a-In-Ga-O (cation ratio In:Ga = 1:1), O atom (neighbours In at 2.08 Å (which has 5 O), In at 2.14 Å (6 O), In at 2.18 Å (6 O)), defect-free, quenched sample 1, 1 eV broadening, energy scale calibrated to ZnO's measured peak / r²SCAN with a full core hole (remark: not checked against measurements; a learned potential made the glass) / O K-edge σ$_{abs}$ at peak 1 of 3 0.80 Mb / X-ray absorption cross-section σ at the 2nd of 3 O K-edge peaks 0.74 Mb / O K-edge XAS peak height (absolute cross section, 3rd of 3 peaks) 0.87 Mb
gaseous Al(acac), name: (acetylacetonato)aluminium / ωB97X-D3(BJ) / zero-point energy 3.093 eV
amorphous mixed oxide of indium, gallium and zinc in the atomic proportions 1:1:2, O atom (bonded to 2 In and 2 Zn; 2.59 Å from the defect) at an O vacancy holding one H (charge +1; as H on metal; the missing O was bonded to 2 In and 2 Zn; nearest metals Zn at 1.8 Å, In at 2.1 Å, In at 2.3 Å, Zn at 2.5 Å and In at 3.1 Å) / HSE06 on r²SCAN geometries (remark: such values missed their lab check; a learned potential made the glass) / ¹⁷O quadrupolar coupling constant C_Q 1.56 MHz
amorphous mixed oxide of indium, gallium and zinc in the atomic proportions 3:1:1, O atom (neighbours Ga at 1.95 Å (which has 4 O), In at 2.15 Å (5 O), In at 2.18 Å (5 O), In at 2.25 Å (6 O)), defect-free, quenched sample 4 / r²SCAN ΔSCF (remark: not checked against measurements; a learned potential made the glass) / O 1s chemical shift in binding energy, referenced to the average of all O sites in the defect-free film 0.71 eV
monoclinic ZrO$_{2}$ [P2$_{1}$/c, No. 14], interstitial fluorine (F$_{i}$), net spin 1 μB at charge 0 and 0 μB at charge -1, in a metastable form at charge 0 / HISS / configuration-coordinate difference ΔQ between the q = 0 and q = -1 equilibrium geometries 2.89 amu^½ Å / peak atomic displacement for the 0/-1 charge-state pair 0.26 angstrom
CO2 adsorbed on Al-terminated γ-TiAl(110) / rev-vdW-DF2 / nearest surface Al distance from adsorbate O 1.83 angstrom / nearest surface Ti distance from adsorbate C 2.13 angstrom / nearest surface Al distance from adsorbate C 2.25 angstrom / nearest surface Ti distance from adsorbate O 2.27 angstrom / maximum O-C bond length within the adsorbate 1.38 angstrom
Cu(111) (clean surface), RuO4 adsorbed on a full inhibitor layer of methanethiol (bound by MeSH → CH3S* + ½ H2; 6.1 per nm²), less one molecule per cell,, 1.48 nm² cell / transition-state theory on optB88-vdW//r²SCAN+rVV10 (remark: not checked against measurements; the inhibitors move aside, over an unknown barrier; with estimated vibrations) / k$_{B}$ T² d ln k$_{des}$/dT for molecular desorption at 250 °C 2.38 eV / log10[k$_{des}$,mol (s⁻¹)] at 150 °C -11.3 / log10[k$_{des}$,mol (s⁻¹)] at 250 °C -5.9 / log10[k$_{des}$,mol (s⁻¹)] at 350 °C -2.2
reaction Ru(acac)2(CO)2(g) + 4 Al(CH3)2Cl(g) + H2(g) → RuAl2(s) + 2 Al(CH3)Cl2(g) + 2 CH3CCC(CH3)O(g) + 2 CO(g) + 6 CH3(g) + 2 H2O(g), acac: acetylacetonate / ωB97M-V with measured sublimation enthalpies and rev-vdW-DF2's formation energy of the solid (remark: this method missed its lab check) / Δ$_{r}$H(298 K) 13.44 eV
single Pd atom adsorbed on clean orthorhombic NiSi(010) (Pnma axes, b shortest), including any reaction with the surface / RPBE (remark: the same calculation in r2SCAN+rVV10 missed its lab check; it reacts with the surface, and a lower structure may well be missing; the thin slab distorts; the surface is metastable, as it has a lower form) / binding energy relative to the free atom (positive = bound) 4.03 eV
low-density amorphous InGaZnO$_{4}$ (5.53 g/cm³), O atom (bonded to 2 In and 1 Ga at 1.87 to 2.10 Å), defect-free, quenched sample 4 / LAK on r²SCAN geometries (remark: such values missed their lab check; a learned potential made the glass) / ¹⁷O quadrupolar coupling constant C_Q 4.91 MHz
amorphous MoO$_{3}$ with an OH density of 4.1 nm⁻², as a model of native Mo oxide, reaction [C6H6N]* + HfCl4 → Cl* + [C6H6N]HfCl3 at a full inhibitor layer of aniline (bound by aniline + OH* → C6H6N* + H2O; 2.7 per nm²), 1.46 nm² cell / r²SCAN+rVV10 (remark: not checked against measurements; one patch of a glass that a learned potential made) / reaction energy from the separated reactants to the separated products 0.61 eV
vapor-phase ligand metathesis of IrF6 with AlCl3 giving IrClF5 and AlCl2F / ωB97X-D3(BJ) / newly formed Ir–Cl bond distance in product 1 2.19 angstrom / Ir-Cl Mayer BO (bond formed, product 1) 1.17 / Hirshfeld charge q(Ir) in the first product 0.78 e / new Al–F bond length in the second product 1.64 angstrom / Mayer's bond order for the new aluminum-fluorine bond in the second-listed product 1.15 / net charge on Al in the second product from Hirshfeld population analysis 0.64 e